Computed values

At the r2SCAN+rVV10 level, Li4SrSb2 in R-3m shows an average volume per atom of 23.0 A^3/atom.